At the r2SCAN with HSE06 band edges level, N replacing O in alpha-PbO2-type germanium dioxide in Pbcn, #60 (under the most favorable growth conditions for the defect) shows a charge-state +3 formation energy (EF at the VB maximum) of 0.23 eV, a charge-state +2 formation energy (EF at the VB maximum) of 0.48 eV, a charge-state +1 formation energy (EF at the VB maximum) of 1.50 eV, a charge-state 0 formation energy (EF at the VB maximum) of 2.55 eV and a charge-state -1 formation energy (EF at the VB maximum) of 5.42 eV. At the r2SCAN with HSE06 band edges level, B replacing O in polar orthorhombic hafnium oxide in Pca21, #29 (Wyckoff position 4a at (0.13, 0.43, 0.36), chemical potentials most favourable to the defect) (remark: further charges may be stable) shows a charge-state -3 formation energy (EF at the VB maximum) of 18.47 eV. According to r2SCAN with HSE06 band edges, P replacing As in Ru3Ti2As2 in R3m, #160 (Wyckoff position 3a at (0, 0, 0.25), chemical potentials most favourable to the defect) has a charge-state 0 formation energy (EF at the VB maximum) of 0.42 eV. At the r2SCAN with HSE06 band edges level, Sn replacing In in In5RbS8 in C2/m, #12 (2d site at (0, 0.5, 0.5), at the chemical potential limit giving the lowest defect formation energy) (remark: further charges may be stable) shows a charge-state +1 formation energy (EF at the VB maximum) of -1.39 eV and a charge-state -1 formation energy (EF at the VB maximum) of 2.80 eV. According to r2SCAN+rVV10 with HSE06 band edges, Si replacing Al in Al2CuAgTe4 in I-4, #82 (Wyckoff site 2b, x = 0, y = 0, z = 0.5, growth conditions minimizing the defect formation energy) (remark: further charges may be stable) has a charge-state +1 formation energy (EF at the VB maximum) of -0.14 eV, a charge-state 0 formation energy (EF at the VB maximum) of 1.23 eV, a charge-state -1 formation energy (EF at the VB maximum) of 2.55 eV, a charge-state -2 formation energy (EF at the VB maximum) of 4.97 eV and a charge-state -3 formation energy (EF at the VB maximum) of 7.54 eV. According to r2SCAN with HSE06 band edges, Li replacing Zn in Zn4Cu2Sr9O14 in C2/m, #12 (4i site, fractional coordinates 0.39, 0, 0.8, growth regime where this defect forms most readily) (remark: further charges may be stable) has a charge-state +1 formation energy (EF at the VB maximum) of 2.00 eV, a charge-state 0 formation energy (EF at the VB maximum) of 1.16 eV and a charge-state -1 formation energy (EF at the VB maximum) of 2.04 eV. According to r2SCAN with HSE06 band edges, an Al-on-La antisite in Al2La4O9 in P21/c, #14 (4e site at (0.47, 0.58, 0.19), most favorable growth conditions for the defect) (remark: further charges may be stable) has a charge-state 0 formation energy (EF at the VB maximum) of 3.06 eV, a charge-state -1 formation energy (EF at the VB maximum) of 8.42 eV and a charge-state -2 formation energy (EF at the VB maximum) of 13.97 eV. At the r2SCAN with HSE06 band edges level, Sb replacing Ge in SrGeTeO6 in P312, #149 (under the most favorable growth conditions for the defect) (remark: further charges may be stable) shows a charge-state +1 formation energy (EF at the VB maximum) of -2.91 eV and a charge-state -1 formation energy (EF at the VB maximum) of 6.42 eV.